Computed values

crystal	space group	functional	formation energy per atom [eV per atom]
tetragonal cobalt iron molybdenum oxide CoFeMoO6	P42nm	r2SCAN+rVV10	-1.74